Computed values

Task: estimate the DFT (PBE) result for an aluminum-on-zinc substitution (Al_Zn) in Cd2ZnS3 (No. 156) (1-in-4 replacement).
Answer: a 4.085 Å, length of lattice vector c 10.09 Å, ⟨dNN⟩ (dopant site, 4-fold coordination) 2.353 Å and ΔV_atom/V_atom 1.685 %

Task: estimate the DFT (PBEsol) result for Sc substituting for Ti (next to 4 Mo, 6 Si and 2 Ti) in Ti2WMoSi4 (Pmm2) (1 in 8).
Answer: a 3.062 Å, unit-cell parameter b 8.037 Å, length of lattice vector c 4.701 Å, ⟨dNN⟩ (dopant site, 12-fold coordination) 2.793 Å and ΔV_atom/V_atom 0.969 %

Task: estimate the DFT (PBEsol) result for CoPtSi2 (No. 31).
Answer: a 3.423 Å, unit-cell parameter b 5.244 Å and length of lattice vector c 5.872 Å

Task: estimate the DFT (PBEsol) result for HfZrCSe (No. 160) (ε_biaxial = -2.4%, strain plane (0001)).
Answer: a 3.352 Å and length of lattice vector c 19.04 Å

Task: estimate the r2SCAN meta-GGA result for Cd substituting for Al (site 1 of 4) in GaAl4As5 (Cm) (12.5% Cd).
Answer: a 13.43 Å, unit-cell parameter b 3.991 Å, length of lattice vector c 9.956 Å, ⟨dNN⟩ (dopant site, 4-fold coordination) 2.622 Å and ΔV_atom/V_atom 1.946 %

Task: estimate the DFT (PBE) result for an yttrium-on-hafnium substitution (Y_Hf) in HfNbC2 (No. 47) (+0.8% biaxial strain in the (100) plane (cubic {110}), 1 in 8 substituted).
Answer: a 3.236 Å, unit-cell parameter b 3.253 Å, length of lattice vector c 4.589 Å, ⟨dNN⟩ (dopant site, 6-fold coordination) 2.356 Å and ΔV_atom/V_atom 0.743 %

Q: What does r2SCAN meta-GGA give for a phosphorus-on-selenium substitution (P_Se) in ordered CdSe0.5Te0.5 (No. 160) (1-in-7 replacement)?
A: The a is 4.458 Å, the length of lattice vector c is 22.06 Å, the ⟨dNN⟩ (dopant site, 4-fold coordination) is 2.508 Å and the ΔV_atom/V_atom is -1.138 %.

Task: estimate the DFT (PBE) result for Zn4La2C2AsP (No. 99).
Answer: a 4.011 Å, length of lattice vector c 5.893 Å, density 5.861 g/cm3, mean distance to the closest neighbouring atom 2.300 Å, mean P–neighbor distance (8 nearest neighbors) 2.875 Å and mean As–neighbor distance (8 nearest neighbors) 2.889 Å

Task: estimate the DFT (PBE) result for TiCoPd3Si10 (No. 8).
Answer: a 6.556 Å, unit-cell parameter b 3.785 Å and length of lattice vector c 19.04 Å

Task: estimate the DFT (PBE) result for a tin-on-aluminum substitution (Sn_Al) (site 2 of 3) in ordered Ga0.5Al1.5O3 (No. 146) (doped with 8.33% tin).
Answer: a 4.940 Å, length of lattice vector c 13.41 Å, ⟨dNN⟩ (dopant site, 6-fold coordination) 2.186 Å and ΔV_atom/V_atom 4.112 %

Task: estimate the DFT-LDA result for MnS (manganous sulfide) (No. 225).
Answer: a 4.796 Å, density 5.237 g/cm3, mean distance to the closest neighbouring atom 2.398 Å and smallest interatomic separation 2.398 Å
In experiments on MnS (cubic), the density is 3.99 g/cm³ (298 K).

Q: What does DFT (PBEsol) give for PbZrO3 (lead(II) zirconate) (No. 99)?
A: The a is 4.117 Å, the length of lattice vector c is 4.254 Å, the density is 7.977 g/cm3, the mean distance to the closest neighbouring atom is 2.134 Å and the mean Zr–neighbor distance (6 nearest neighbors) is 2.099 Å.
Experiment gives PbZrO3 (Pbam) a density of 8.3 g/cm³.

Task: estimate the DFT (PBEsol) result for AgAu (No. 123).
Answer: a 2.854 Å, length of lattice vector c 4.120 Å, density 15.08 g/cm3, mean distance to the closest neighbouring atom 2.854 Å and smallest interatomic separation 2.854 Å

Task: estimate the DFT (PBE) result for Pd substituting for Pt in LiMg2Pt (R-3m) (under +2% of biaxial strain in the (111) plane, 25% Pd).
Answer: a 4.633 Å, length of lattice vector c 11.07 Å, ⟨dNN⟩ (dopant site, 8-fold coordination) 2.835 Å and ΔV_atom/V_atom 0.330 %

Q: What does DFT (PBE) give for an arsenic-on-silicon substitution (As_Si) in VCoSi (No. 216) (1-in-8 replacement)?
A: The a is 5.440 Å, the ⟨dNN⟩ (dopant site, 4-fold coordination) is 2.369 Å and the ΔV_atom/V_atom is 0.622 %.

Q: What does PBE+D3(BJ) give for ordered Cd0.5Zn0.5Br2 (No. 12)?
A: The a is 12.69 Å, the unit-cell parameter b is 3.861 Å, the length of lattice vector c is 6.750 Å, the density is 5.080 g/cm3, the mean distance to the closest neighbouring atom is 2.668 Å and the conventional unit-cell parameter β is 100.5 degrees.

Q: What does PBE+D3(BJ) give for an iodine-on-selenium substitution (I_Se) in SnPtS3Se (No. 156) (at a (0001) biaxial strain of -0.8% (ordered structure's axes), site fraction 1/4)?
A: The a is 3.618 Å, the length of lattice vector c is 11.39 Å, the ⟨dNN⟩ (dopant site, 3-fold coordination) is 3.008 Å and the ΔV_atom/V_atom is 2.382 %.

Q: What does DFT (PBE) give for a tantalum-on-germanium substitution (Ta_Ge) (next to 2 S and 4 Se) in a sheet of GeSSe (1-in-16 replacement)?
A: The a is 3.581 Å, the unit-cell parameter b is 6.111 Å, the thickness d from the bottommost to the topmost atom is 3.496 Å, the ⟨dNN⟩ (dopant site, 6-fold coordination) is 2.565 Å and the ΔA_atom/A_atom is 1.033 %.

Q: What does DFT (PBE) give for inverse spinel Mg2SnO4 (Imma)?
A: The a is 6.119 Å, the unit-cell parameter b is 6.289 Å and the length of lattice vector c is 8.696 Å.

Task: estimate the DFT (PBEsol) result for Li4Au2GaP (No. 8).
Answer: a 7.396 Å, unit-cell parameter b 4.283 Å, length of lattice vector c 7.534 Å, density 7.693 g/cm3, mean distance to the closest neighbouring atom 2.581 Å and mean P–neighbor distance (14 nearest neighbors) 2.801 Å

Q: What does PBE+D3(BJ) give for a vanadium-on-molybdenum substitution in ordered W0.5Mo0.5S2 (No. 160) (1-in-4 replacement)?
A: The a is 3.162 Å, the length of lattice vector c is 35.34 Å, the ⟨dNN⟩ (dopant site, 6-fold coordination) is 2.348 Å and the ΔV_atom/V_atom is -1.498 %.

Q: What does DFT (PBE) give for a phosphorus-on-germanium substitution (P_Ge) in Sn2CGe (No. 160) (doped with 25% phosphorus)?
A: The a is 3.977 Å, the length of lattice vector c is 19.91 Å, the ⟨dNN⟩ (dopant site, 4-fold coordination) is 2.600 Å and the ΔV_atom/V_atom is -0.558 %.

Task: estimate the DFT (PBE) result for ScTaO4 (Cmc21).
Answer: a 3.751 Å, unit-cell parameter b 15.92 Å, length of lattice vector c 5.264 Å, density 6.127 g/cm3, mean distance to the closest neighbouring atom 1.970 Å and mean Sc–neighbor distance (7 nearest neighbors) 2.276 Å

Task: estimate the DFT (PBEsol) result for a germanium-on-silicon substitution (Ge_Si) (site 2 of 4) in Ti3IrSi4 (No. 6) (doped with 6.25% germanium).
Answer: a 4.913 Å, unit-cell parameter b 3.778 Å, length of lattice vector c 6.140 Å, ⟨dNN⟩ (dopant site, 9-fold coordination) 2.612 Å and ΔV_atom/V_atom 0.639 %